crystal	symmetry	system	functional	remark	result
Zr3Ti3N	P1	at 6 GPa	OFR2	-	electronic DOS in a window of about ±0.2 eV centered on the Fermi energy 0.948 states/eV per atom
VFeRhPt	Pmmm, orthorhombic	at p = 12 GPa	DFT-PBEsol	doubtful	electronic DOS in a window of about ±0.2 eV centered on the Fermi energy 0.658 states/eV per atom; ⟨v_F⟩ 3.338 10⁵ m/s; spin polarisation near the Fermi level -33.55 %; max. atomic spin moment m_s 2.253 Bohr magnetons; E_MCA (positive: easy axis, negative: easy plane) -0.662 meV per atom; magnetocrystalline anisotropy constant K (K > 0 for an easy axis) -8.454 MJ/m³
AuCu₂Hg	I4̄m2, tetragonal	-	DFT (LDA)	-	electronic DOS in a window of about ±0.2 eV centered on the Fermi energy 0.291 states/eV per atom; ⟨v_F⟩ 11.87 10⁵ m/s
AlB2-type NbB2	P6/mmm	+2.4% biaxial strain in the (10-10) plane	rSCAN	-	electronic DOS in a window of about ±0.2 eV centered on the Fermi energy 0.364 states/eV per atom; ⟨v_F⟩ 7.977 10⁵ m/s
TiNiSi2	Pmmm	on the lattice of TiPtSi2	WC	-	electronic DOS in a window of about ±0.2 eV centered on the Fermi energy 0.546 states/eV per atom; ⟨v_F⟩ 4.004 10⁵ m/s; max. atomic spin moment m_s 0.000 Bohr magnetons
Hf8Ni	I4/mmm	-	DFT-PBEsol	-	electronic DOS in a window of about ±0.2 eV centered on the Fermi energy 1.387 states/eV per atom
PdSn₄	Ccce, orthorhombic	+1% axial strain in the [100] direction	vdW-DF-C09	doubtful	electronic DOS in a window of about ±0.2 eV centered on the Fermi energy 0.419 states/eV per atom
La4FeAg2	C2/m	at 6 GPa	DFT-r2SCAN	-	electronic DOS in a window of about ±0.2 eV centered on the Fermi energy 0.897 states/eV per atom
Au₂CuSn₄	C2/m, monoclinic	at p = 0.5 GPa	DFT-PBEsol	-	electronic DOS in a window of about ±0.2 eV centered on the Fermi energy 0.329 states/eV per atom
Au₂Ag₂Ga	C2/c, monoclinic	-	DFT-HSE06	-	electronic DOS in a window of about ±0.2 eV centered on the Fermi energy 0.262 states/eV per atom
Hf2V3N5	P-6m2	-	DFT-r2SCAN	-	electronic DOS in a window of about ±0.2 eV centered on the Fermi energy 0.384 states/eV per atom
PdNi2B	Cmcm	+1% biaxial strain in the (001) plane	r2SCAN-L	-	electronic DOS in a window of about ±0.2 eV centered on the Fermi energy 0.638 states/eV per atom
Nb3Mo3PbGe	R3	-	DFT (LDA)	-	electronic DOS in a window of about ±0.2 eV centered on the Fermi energy 0.456 states/eV per atom
CaAuMg₃	I4mm, tetragonal	-	WC	-	electronic DOS in a window of about ±0.2 eV centered on the Fermi energy 0.574 states/eV per atom
ZrTi₅AlAs₂	Amm2, orthorhombic	-	DFT-r2SCAN	-	electronic DOS in a window of about ±0.2 eV centered on the Fermi energy 0.399 states/eV per atom
CsCl-type IrAl	-	+1.5% axial strain in the [001] direction	MS2	doubtful: the average over energy may be far from the value at the Fermi level itself, and can even change the other way	electronic DOS in a window of about ±0.2 eV centered on the Fermi energy 0.323 states/eV per atom
IrCo₂	Fd3̄m, cubic	-	DFT (LDA)	-	electronic DOS in a window of about ±0.2 eV centered on the Fermi energy 1.912 states/eV per atom; spin polarisation near the Fermi level -21.58 %; max. atomic spin moment m_s 1.656 Bohr magnetons
AuBe5-type LuCu₅	-	same cell size and shape as UCu₅	r2SCAN+SOC	-	electronic DOS in a window of about ±0.2 eV centered on the Fermi energy 0.541 states/eV per atom
BaMg₂AgSi	I4mm, tetragonal	-	DFT-r2SCAN	doubtful: the average over energy may be far from the value at the Fermi level itself, and can even change the other way	electronic DOS in a window of about ±0.2 eV centered on the Fermi energy 0.417 states/eV per atom
NiGeSe₂	P4/nmm, tetragonal	-	DFT-HSE06	-	electronic DOS in a window of about ±0.2 eV centered on the Fermi energy 0.115 states/eV per atom
BaCu₂Si	R3m, rhombohedral	-	HISS	-	electronic DOS in a window of about ±0.2 eV centered on the Fermi energy 0.400 states/eV per atom; ⟨v_F⟩ 5.093 10⁵ m/s
Ca₂WInO₆	Fm3̄m, cubic	at p = 4 GPa	DFT-r2SCAN	doubtful: the average over energy may be far from the value at the Fermi level itself, and can even change the other way	electronic DOS in a window of about ±0.2 eV centered on the Fermi energy 0.719 states/eV per atom
BaCdCu2P2	P-3m1	on the lattice of BaMgCu2P2	rSCAN	-	electronic DOS in a window of about ±0.2 eV centered on the Fermi energy 0.091 states/eV per atom
IrPt₂PdSi₄	Pm, monoclinic	-	DFT-PBEsol	-	electronic DOS in a window of about ±0.2 eV centered on the Fermi energy 0.231 states/eV per atom